TiSi (Cmmm, No. 65) (-3% (001) biaxial strain) was studied in PET-OMAD-S (machine-learned potential), where its energy relative to the unstrained cell equals 20.53 meV/atom and its mean in-plane stress, positive in tension equals -8.099 GPa.
Within MACE-MPA-0 (machine-learned potential), Fe2CoPd (Pmmm) (-1.5% biaxial strain in the (010) plane, other dimensions held) is found to have an energy relative to the unstrained cell of 6.830 meV/atom and a mean in-plane stress, positive in tension of -5.840 GPa.
Within SevenNet-l3i5 (machine-learned potential), polar orthorhombic HfO<sub>2</sub> (Pca2<sub>1</sub>, No. 29) (+2.4% equibiaxial strain in (001), other strain components zero) is found to have an energy relative to the unstrained cell of 17.04 meV/atom and a mean in-plane stress, positive in tension of 8.216 GPa.
SnGeSi<sub>4</sub> (Cm, No. 8) (under uniaxial strain of +2.4% in the [100] direction, other dimensions fixed) was studied in GFN1-xTB (tight binding), where its energy relative to the unstrained cell equals 6.068 meV/atom and its uniaxial stress, positive in tension equals 3.072 GPa.
Within PET-OMat-S (machine-learned potential), SrEuAl<sub>8</sub> (Cmmm, No. 65) (-1.5% (001) biaxial strain) is found to have an energy relative to the unstrained cell of 3.594 meV/atom and a mean in-plane stress, positive in tension of -1.801 GPa.
Mg<sub>3</sub>Pb<sub>5</sub>S<sub>7</sub>Se (R3m, No. 160) (+1.6% equibiaxial strain in (0001), other strain components zero) was studied in DFT (r2SCAN), where its energy relative to the unstrained cell equals 4.774 meV/atom and its mean in-plane stress, positive in tension equals 2.053 GPa.
Ge2Y2Te5 (P-3m1) (+0.75% biaxial strain in the (0001) plane) was studied in DFT (LDA), where its energy relative to the unstrained cell equals 0.871 meV/atom and its mean in-plane stress, positive in tension equals 0.622 GPa.
Within PET-OMAD-S (machine-learned potential), CdZn<sub>5</sub>O<sub>6</sub> (Cm, No. 8) (-1% [100] uniaxial strain) is found to have an energy relative to the unstrained cell of 0.401 meV/atom and a uniaxial stress, positive in tension of -0.982 GPa.